- Hf-Zn-Al-Ga compound HfZn<sub>3</sub>Al<sub>2</sub>Ga (space group C2/m, no. 12): r²SCAN computed band gap 0.00 eV
- TaRh (space group P4/mmm), (101) surface, 13.7 Å film: r2SCAN+SOC density of states within about 0.2 eV of the Fermi level 0.641 states/eV per atom